Calculated properties

DFT (PBEsol) gives a (110)-oriented A15 Nb3Ga surface a surface energy of 2.3 J/m2.

r²SCAN+rVV10 predicts that the (001) surface of InSbSe [Pnma] has a surface energy of 0.2 J/m2.